First-principles data

We ran r2SCAN on a polar-face SiO2/4H-SiC structure with one Si atom near the interface replaced by C (5.8 Å into 4H-SiC from interface 1 (Si face, (0001), 4H-SiC/SiO2), site bonded to 4 C) (remark: one site in one model; shallow levels aren't counted) and found that its stable charge state across the 4H-SiC band gap is 0.00 e.